{"compound": "gas-phase ion-pair formation e⁻ + Rh(hfac) → Rh⁺ + hfac⁻ + e⁻", "system": "hfac: hexafluoroacetylacetonato", "method": "PBE0-D3(BJ)//ωB97X-D3(BJ)", "remark": "not checked against measurements; a ground state's spin is unsure; an atom's spin-orbit lowering may be too small", "thermochemical reaction threshold ΔE(0 K) [eV]": 7.19}
{"compound": "gas-phase dissociative ionization e⁻ + SiH2(NCMe) → SiH(NCMe) + H⁺ + 2 e⁻", "system": "NCMe: acetonitrile", "method": "B2GP-PLYP-D3(BJ)//ωB97X-D3(BJ)", "remark": "not checked against measurements", "thermochemical reaction threshold ΔE(0 K) [eV]": 16.65}
{"compound": "polar dissociation of an isolated SiOClBr molecule to SiOCl⁺ and Br⁻ by electron impact", "method": "PBE0-D3(BJ)//ωB97X-D3(BJ)", "remark": "not checked against measurements", "thermochemical reaction threshold ΔE(0 K) [eV]": 9.74}
{"compound": "F atom elimination from CF3CN upon gas-phase electron capture to leave the CF2CN⁻ anion", "system": "parent molecule: trifluoroacetonitrile", "method": "ωB97M-V//ωB97X-D3(BJ)", "remark": "not checked against measurements", "thermochemical reaction threshold ΔE(0 K) [eV]": 3.03}
{"compound": "gas-phase dissociative ionization e⁻ + GeF4(NMe3) → GeF4⁺ + NMe3 + 2 e⁻", "method": "B2GP-PLYP-D3(BJ)//ωB97X-D3(BJ)", "remark": "not checked against measurements", "thermochemical reaction threshold ΔE(0 K) [eV]": 15.94}
{"compound": "polar dissociation of an isolated RuOBr molecule to RuBr⁺ and O⁻ by electron impact", "method": "r2SCAN-D4//ωB97X-D3(BJ)", "remark": "not checked against measurements; a ground state's spin is unsure", "thermochemical reaction threshold ΔE(0 K) [eV]": 11.61}
{"compound": "gas-phase electron-impact dissociative ionization SiF(NH2)2 + e⁻ → F⁺ + Si(NH2)2 + 2e⁻", "method": "PBE0-D3(BJ)//ωB97X-D3(BJ)", "remark": "not checked against measurements", "thermochemical reaction threshold ΔE(0 K) [eV]": 21.99}
{"compound": "the gas-phase dissociative electron attachment e⁻ + TiF4(OMe2) → TiF3(OMe2)⁻ (as loosely held pieces) + F", "method": "PBE0-D3(BJ)//ωB97X-D3(BJ)", "remark": "not checked against measurements; a ground state's spin is unsure", "thermochemical reaction threshold ΔE(0 K) [eV]": 5.04}
{"compound": "the gas-phase dissociative electron attachment e⁻ + Rh(CNMe) → Rh + CNMe⁻ (as loosely held pieces)", "system": "CNMe: methyl isocyanide", "method": "ωB97M-V//ωB97X-D3(BJ)", "remark": "not checked against measurements; a ground state's spin is unsure; an atom's spin-orbit lowering may be too small", "thermochemical reaction threshold ΔE(0 K) [eV]": 2.35}
{"compound": "dissociative electron attachment to gas-phase WCl5(SH) yielding Cl⁻ and WCl4(SH)", "method": "B2GP-PLYP-D3(BJ)//ωB97X-D3(BJ)", "remark": "not checked against measurements", "thermochemical reaction threshold ΔE(0 K) [eV]": -1.49}
{"compound": "gas-phase ion-pair process e⁻ + HfO(OH)2 → HfO(OH)⁺ + OH⁻ + e⁻", "method": "CCSD(T)//ωB97X-D3(BJ)", "remark": "not checked against measurements", "thermochemical reaction threshold ΔE(0 K) [eV]": 10.63}
{"compound": "dissociative electron ionisation of an isolated Ru(CO)2(PH3) molecule into Ru(CO)2⁺, neutral PH3 and 2 outgoing electrons", "method": "r2SCAN-D4//ωB97X-D3(BJ)", "remark": "not checked against measurements", "thermochemical reaction threshold ΔE(0 K) [eV]": 9.04}
{"compound": "gas-phase dissociative ionization e⁻ + Si(OH)2(OEt)2 → Si(OH)(OEt)2⁺ + OH + 2 e⁻", "method": "B2GP-PLYP-D3(BJ)//ωB97X-D3(BJ)", "remark": "not checked against measurements", "thermochemical reaction threshold ΔE(0 K) [eV]": 11.81}
{"compound": "the gas-phase dissociative ionization e⁻ + BiH → Bi⁺ + H + 2 e⁻", "method": "r2SCAN-D4//ωB97X-D3(BJ)", "remark": "not checked against measurements; an atom's spin-orbit lowering may be too small", "thermochemical reaction threshold ΔE(0 K) [eV]": 9.70}
{"compound": "the gas-phase dissociative ionization e⁻ + AlBr3(py) → AlBr2(py)⁺ + Br + 2 e⁻", "system": "py: pyridine", "method": "r2SCAN-D4//ωB97X-D3(BJ)", "remark": "not checked against measurements", "thermochemical reaction threshold ΔE(0 K) [eV]": 10.07}
{"compound": "the gas-phase ion-pair formation e⁻ + AlCl3(thf) → AlCl2(thf)⁺ + Cl⁻ + e⁻", "system": "thf: tetrahydrofuran", "method": "r2SCAN-D4//ωB97X-D3(BJ)", "remark": "not checked against measurements", "thermochemical reaction threshold ΔE(0 K) [eV]": 7.44}
{"compound": "process e⁻ + As(OH)3 → As(OH)2 + OH⁻ (dissociative attachment, gas phase)", "method": "B2GP-PLYP-D3(BJ)//ωB97X-D3(BJ)", "remark": "not checked against measurements", "thermochemical reaction threshold ΔE(0 K) [eV]": 2.13}
{"compound": "gas-phase dissociative electron attachment e⁻ + Ga(NMe2)3 → Ga(NMe2)2 + NMe2⁻", "method": "B2GP-PLYP-D3(BJ)//ωB97X-D3(BJ)", "remark": "not checked against measurements", "thermochemical reaction threshold ΔE(0 K) [eV]": 2.75}
{"compound": "polar dissociation of an isolated PtOCl molecule to PtCl⁺ and O⁻ by electron impact", "method": "B2GP-PLYP-D3(BJ)//ωB97X-D3(BJ)", "remark": "not checked against measurements; a ground state's spin is unsure", "thermochemical reaction threshold ΔE(0 K) [eV]": 12.04}
{"compound": "gas-phase ion-pair formation e⁻ + Et2O → CH3CH2OCH2CH2⁺ (rearranged) + H⁻ + e⁻", "system": "parent molecule: diethyl ether", "method": "ωB97M-V//ωB97X-D3(BJ)", "remark": "not checked against measurements", "thermochemical reaction threshold ΔE(0 K) [eV]": 9.29}
{"compound": "polar dissociation of an isolated SbH2Br molecule to SbH2⁺ and Br⁻ by electron impact", "method": "CCSD(T)//ωB97X-D3(BJ)", "remark": "not checked against measurements", "thermochemical reaction threshold ΔE(0 K) [eV]": 7.97}
{"compound": "gas-phase dissociative electron attachment e⁻ + Si(NH2)(NMe2)3 → Si(NMe2)3 + NH2⁻", "method": "r2SCAN-D4//ωB97X-D3(BJ)", "remark": "not checked against measurements", "thermochemical reaction threshold ΔE(0 K) [eV]": 3.86}
{"compound": "gas-phase dissociative electron attachment e⁻ + SnMe2Br → SnMe2 + Br⁻", "method": "r2SCAN-D4//ωB97X-D3(BJ)", "remark": "not checked against measurements", "thermochemical reaction threshold ΔE(0 K) [eV]": -0.65}
{"compound": "process e⁻ + Sb(SiH3)3 → Sb(SiH3)2 + SiH3⁻ (dissociative attachment, gas phase)", "method": "PBE0-D3(BJ)//ωB97X-D3(BJ)", "remark": "not checked against measurements", "thermochemical reaction threshold ΔE(0 K) [eV]": 1.22}
{"compound": "gas-phase dissociative ionization e⁻ + OsMe → Os + CH3⁺ + 2 e⁻", "method": "PBE0-D3(BJ)//ωB97X-D3(BJ)", "remark": "not checked against measurements", "thermochemical reaction threshold ΔE(0 K) [eV]": 12.61}
{"compound": "gas-phase ion-pair formation e⁻ + Mo(OEt) → Mo⁺ + OEt⁻ + e⁻", "method": "r2SCAN-D4//ωB97X-D3(BJ)", "remark": "not checked against measurements", "thermochemical reaction threshold ΔE(0 K) [eV]": 8.88}
{"compound": "dissociative electron attachment to gas-phase CClBrI2 yielding I⁻ and CClBrI", "method": "r2SCAN-D4//ωB97X-D3(BJ)", "remark": "not checked against measurements", "thermochemical reaction threshold ΔE(0 K) [eV]": -1.61}
{"compound": "gas-phase dissociative ionization e⁻ + 4-FC6H4NH2 → C6H4F (SMILES Fc1cc[c]cc1) + NH2⁺ + 2 e⁻", "system": "parent molecule: 4-fluoroaniline", "method": "ωB97M-V//ωB97X-D3(BJ)", "thermochemical reaction threshold ΔE(0 K) [eV]": 15.58}
{"compound": "gas-phase dissociative ionization e⁻ + SiMe2(OSiMe3) → SiMe2 + OSiMe3⁺ (rearranged) + 2 e⁻", "method": "B2GP-PLYP-D3(BJ)//ωB97X-D3(BJ)", "remark": "not checked against measurements", "thermochemical reaction threshold ΔE(0 K) [eV]": 10.59}
{"compound": "gas-phase dissociative electron attachment e⁻ + SiF3(OPh) → SiF2(OPh) + F⁻", "method": "r2SCAN-D4//ωB97X-D3(BJ)", "remark": "not checked against measurements", "thermochemical reaction threshold ΔE(0 K) [eV]": 3.56}
{"compound": "gas-phase dissociative ionization e⁻ + Se(NHMe)2 → Se(NHMe) + NHMe⁺ (rearranged) + 2 e⁻", "method": "B2GP-PLYP-D3(BJ)//ωB97X-D3(BJ)", "remark": "not checked against measurements", "thermochemical reaction threshold ΔE(0 K) [eV]": 8.01}
{"compound": "gas-phase electron-impact dissociative ionization GeF2I2 + e⁻ → F⁺ + GeFI2 + 2e⁻", "method": "B2GP-PLYP-D3(BJ)//ωB97X-D3(BJ)", "remark": "not checked against measurements", "thermochemical reaction threshold ΔE(0 K) [eV]": 22.30}